First-principles data

compound  space group  system  method  result
monoclinic Cu3MnNaO6Te  C2, No. 5  start: HSE06  spin-polarised G0W0 from HSE06  margin from the conduction edge up to the lowest empty d level by G0W0 from HSE06 3.15 eV
tetragonal O9V4Zn  P4/n, No. 85  -  r²SCAN+U  largest atomic moment 0.69 μB; magnetisation 0.00 T; lead of parallel spins over the best other order -31 meV per magnetic atom
monoclinic F2FeNbNiO4  Pm, No. 6  -  r²SCAN+U  largest atomic moment 3.93 μB; magnetisation 0.00 T; lead of parallel spins over the best other order -36 meV per magnetic atom
tetragonal Al2KO6Sb  I4/mmm, No. 139  -  DFT-r2SCAN  volume 10 Å³ per atom